Task: estimate the ωB97M-V//r²SCAN+rVV10 result for the reaction Cl* + H* → HCl(g) (recombinative desorption) at two top atoms that surface each other across a trough (Ga-Cl and N-H) on otherwise clean GaN(10-10) (1.32 nm² cell) (remark: r2SCAN+rVV10 missed its lab check on barriers; no saddle was found).
Answer: activation energy E_a 2.91 eV

Task: estimate the B2GP-PLYP-D3(BJ)//ωB97X-D3(BJ) result for the gas-phase ion-pair formation e⁻ + Zr(OMe)3(SMe) → Zr(OMe)2(SMe)⁺ + OCH3⁻ + e⁻ (remark: not checked against measurements).
Answer: thermodynamic threshold energy at 0 K 9.45 eV

Q: What does PBEsol give for perovskite SrTiO3 ((110) film at +2% biaxial strain, space group Cc) (remark: not checked against measurements)?
A: The deformation energy vs. the unstressed lattice is 41.2 meV per formula unit and the average in-plane stress (tensile positive) is 5.4 GPa.

Task: estimate the r²SCAN on r²SCAN+rVV10 geometries result for intact adsorbed MoOCl4 on dried amorphous SiO2, with strained, exposed Si and 1.4 free OH per nm² (coverage 0.69 per nm²) (remark: one small patch, and a learned potential made the glass; the surface is metastable, as it has a lower form; at best metastable, as a reacted form is lower).
Answer: change in vacuum level on adsorption (after minus before) -0.35 eV

Task: estimate the CCSD(T)//ωB97X-D3(BJ) result for the gas-phase electron-impact dissociative ionization e + SFBr → SBr⁺ + F + 2e (remark: not checked against measurements).
Answer: thermodynamic threshold energy at 0 K 12.77 eV

Q: What does B2GP-PLYP-D3(BJ)//ωB97X-D3(BJ) give for the loss of F⁻ on electron attachment to an isolated C2F5CH=CH2 molecule to leave neutral CF3CFCHCH2 (parent molecule: 3,3,4,4,4-pentafluoro-1-butene) (remark: not checked against measurements)?
A: The thermodynamic threshold energy at 0 K is 1.00 eV.

Task: estimate the HSE06 result for F on O's site in amorphous InGaZnO4 (cooled at 270 K/ps) (at an O site originally bonded to Ga at 1.88 Å, Ga at 1.91 Å, Zn at 2.09 Å, In at 2.28 Å, Fermi level at the conduction band minimum, against ½F2 and ½O2) (remark: a learned potential made the glass; not checked against measurements; one site in one model; may include the glass's own relaxation).
Answer: formation energy in charge state +1 -0.58 eV

Task: estimate the LAK on r²SCAN geometries result for a Zn atom (neighbours O at 1.95, 1.99 and 2.05 Å; nearest metal Ga at 2.67 Å; 1.63 Å from the defect) with the most spin in its sphere at an O vacancy (charge +1; the missing O was bonded to 1 Ga and 2 Zn; nearest metals Ga at 1.6 Å, Zn at 1.6 Å, Zn at 2.5 Å, Ga at 3.3 Å and Ga at 3.3 Å) in amorphous GaZnO_x (Ga/Zn = 1/1) (remark: a learned potential made the glass; this form is never the stable one in HSE06).
Answer: s-projected atomic spin population (PAW sphere) 0.087 electrons, p-orbital spin population in the atom's PAW sphere 0.070 electrons and d-projected spin population within the atomic PAW sphere -0.001 electrons

Q: What does scalar-relativistic r²SCAN give for the N + K system (two neutral atoms in free space) (different orbitals for different spins, lowest state found)?
A: The ⟨S²⟩(R = 0.8 Å) is 0.00, the ⟨S²⟩(R = 0.9 Å) is 0.00, the ⟨S²⟩(R = 1 Å) is 0.00, the ⟨S²⟩(R = 1.1 Å) is 0.00, the ⟨S²⟩(R = 1.2 Å) is 0.00 and the ⟨S²⟩(R = 1.3 Å) is 0.00.

Q: What does ωB97M-V/SMD//B3LYP-D4 give for the wet-etch step in which aqueous OH⁻ cleaves Ge(OH)3-Cl at the Ge-Cl bond (3 extra explicit H2O, [etchant] = 1 M, associative pathway) (remark: this method missed its lab check; in ωB97M-V/SMD it lies below a neighboring minimum, so is no barrier from that side)?
A: The activation free energy from the separated reactants to the first transition state (Ge–O bond formation) at 25 °C is 3.3 kJ mol⁻¹, the ΔG of TS2 vs. separated reactants (H transfer, 25 °C) is 10.6 kJ mol⁻¹ and the TS3 free energy relative to infinitely separated reactants (Ge–Cl scission with 2 H transfers, T = 25 °C) is 7.1 kJ mol⁻¹.

Task: estimate the HSE06 result for C_i (intralayer) in free-standing monolayer 2H-MoSe2 (remark: the same atoms are lower as another defect; such values missed their lab check).
Answer: (1+/0) charge transition level above the VBM 0.10 eV, (1+/0) charge transition level below the CBM 1.88 eV and ε(+1/0) vs. vacuum -5.62 eV

Task: estimate the ωB97M-V//PBE0-D3(BJ) result for the gas-phase reaction Sn(NMe2)3(OH) → Sn(NMe2)3 + OH (remark: not checked against measurements).
Answer: DH_298 (bond dissociation enthalpy) 364.5 kJ mol⁻¹, Gibbs free energy of reaction at 298 K and 1 bar 323 kJ mol⁻¹, Gibbs free energy of reaction at 500 K and 1 bar 293 kJ mol⁻¹ and Gibbs free energy of reaction at 700 K and 1 bar 264 kJ mol⁻¹

Task: estimate the r²SCAN + transition-state theory with a kT/h prefactor result for regular network Al-O bond near the interface of a-SiO2 with an a-Al2O3 overlayer (0.6 Å into the amorphous Al2O3 from interface 1, total charge 0, reaction: Al-O + H2O → Al-OH + H-O) (remark: one path at one site in one model; the bonds that change differ from those named; an end point may not be fully relaxed; more than one step, with one saddle converged; not checked against measurements).
Answer: base-10 logarithm of the zero-point-corrected forward rate in s⁻¹ at 125 °C -1.1 and base-10 logarithm of the zero-point-corrected forward rate in s⁻¹ at 400 °C 4.8

Task: estimate the LAK ΔSCF on r²SCAN geometries result for an O atom (neighbours Zn at 2.05 Å (which has 4 O), In at 2.13 Å (5 O), In at 2.13 Å (5 O), In at 2.14 Å (6 O); 2.67 Å from the defect) at an O vacancy (charge 0; the missing O was bonded to 3 In and 1 Zn; nearest metals Zn at 1.9 Å, In at 2.1 Å, In at 2.2 Å, In at 2.7 Å and Zn at 3.3 Å) in amorphous InZnO_x (In/Zn = 1/1) (remark: not checked against measurements; a learned potential made the glass; the structure isn't a minimum in HSE06; it may ionize in a larger cell).
Answer: O 1s core-level binding energy shift relative to the O average in the defect-free film -0.07 eV

Task: estimate the B2GP-PLYP-D3(BJ)//ωB97X-D3(BJ) result for the gas-phase DEA pathway from Ru(OH)2 to the fragment anion OH⁻ and its neutral counterpart Ru(OH) (remark: not checked against measurements).
Answer: thermodynamic threshold energy at 0 K 2.26 eV

Q: What does scalar-relativistic r²SCAN give for the H + Sc system (two neutral atoms in free space) (different orbitals for different spins, lowest state found)?
A: The net number of unpaired spins at a separation of 1.2 Å is 0.00, the net number of unpaired spins at a separation of 1.3 Å is 0.00 and the net number of unpaired spins at a separation of 1.4 Å is 2.